{"compound": "c-BN:Be ([Be] = 10^19.5 cm⁻³, growth temperature 1700 °C, anion share 1)", "method": "r2SCAN", "remark": "an upper limit", "log10 of the number of compensating elementary charges per cm³": 12}
{"compound": "GaNiBa", "space_group": "Pnma", "method": "r2SCAN", "net spin moment [μB/atom]": 0.0}
{"compound": "PtRb(10-10) slab", "space_group": "P6₃/mmc", "method": "PBE", "E_vac − EF [eV]": 1.8}
{"compound": "(0001) surface of osmium strained by +0.5% and held at 230 °C under a pressure of 10000 Pa", "method": "RPBE", "minimum site-exchange energy with the second layer [eV]": 0.00, "activation energy of the reaction between O and H atoms [eV]": 1.68, "Ea(OH + H) [eV]": 0.82}